Computed values

Y3Co2Zn (P4/mmm)
functional: HISS
theoretical band gap: 0.00 eV